At the ωB97X-D3(BJ) level, gaseous AlCl3(CO) (name: carbonyltrichloroaluminium) shows a zero-point vibrational energy of 0.337 eV, a harmonic wavenumber of the lowest-frequency vibration of 59 cm⁻¹ and a maximum harmonic wavenumber ν̃_max of 2328 cm⁻¹. At the PBEsol level, the band of the rock of CH3 bonded to N (mixed with the rock of CH3 bonded to C; skeletal bend at N bonded to two C and Hf; the 3rd highest in wavenumber of 3 such; one mode per cell) at the reacting site after the step N-H* + Hf(NEtMe)4 → N-Hf(NEtMe)3* + HNEtMe on AlN(10-10), with one NH2 on each top Al and one H on each top N (0.9 nm² cell) (remark: not checked against measurements; the product may have lower forms) shows a surface-normal component of the infrared intensity per cell of 4.5 km/mol.